First-principles data

Sr3TcH7 (P63/mmc); r²SCAN; energy separation between the two highest valence bands: 0.00 eV